Calculations on the (11-20) surface of 2H-SiGe (7.9 Å film, hydrogen-capped) with PBE yield a slab thickness between the outermost non-H nuclei of 5.864 Å and a closest contact distance among atoms other than hydrogen of 2.408 Å.